Simulation summary

Within optPBE-vdW, TiGeO4 (Cm) is found to have a volume of 11.8 Å3/atom.